Calculations on TbAlSn₂O₇ (P2₁/c) with r2SCAN+rVV10 (remark: 4f moments left out) yield a magnetic moment of 0.00 μB/atom. With r2SCAN meta-GGA, we obtain for CuGe₁₂Si₁₆As₃ (P1) a magnetic moment of 0.00 μB/atom. Calculations on Zn₁₆Nb₇AsN₂₄ (Pm) with r2SCANh yield a magnetic moment of 0.00 μB/atom. Calculations on Sc5AsSe5 (C2/m) with r2SCAN meta-GGA yield a magnetic moment of 0.00 μB/atom. Calculations on LaBi₃Ni₄O₁₂ (P1) with r2SCAN+U yield a magnetic moment of 0.00 μB/atom. Calculations on La₁₆MnPd₃₁B₃₂C₁₆ (I4̄2m) with GGA-PBEsol yield a magnetic moment of 0.00 μB/atom. With r2SCAN+rVV10, we obtain for Li3Tm4Te8 (P-3m1) (remark: 4f moments left out) a magnetic moment of 0.00 μB/atom. With r2SCAN meta-GGA, we obtain for Ti5VC3 (C2/m) a magnetic moment of 0.03 μB/atom. Calculations on Rb₂Gd₂Sb₂Se₉ (C2/m) with r2SCAN+rVV10 yield a magnetic moment of 0.00 μB/atom. Calculations on Hf₂MoIn (P4/mmm) with r2SCAN meta-GGA yield a magnetic moment of 0.00 μB/atom. With r2SCAN+rVV10, we obtain for Bi₃InS₆ (P2₁/m) a magnetic moment of 0.00 μB/atom. Calculations on NiIrGe₂ (Pmn2₁) with r2SCAN meta-GGA yield a magnetic moment of 0.00 μB/atom. With r2SCAN+D4, we obtain for AgHgBr₃ (Cmc2₁) a magnetic moment of 0.00 μB/atom. With r2SCANh, we obtain for BaZrN₂ (P4/nmm) a magnetic moment of 0.00 μB/atom. Calculations on Ti₅B₆ (Cmmm) with r2SCAN meta-GGA yield a magnetic moment of 0.00 μB/atom. With r2SCAN meta-GGA, we obtain for potassium tellurate (I4/mmm) a magnetic moment of 0.00 μB/atom.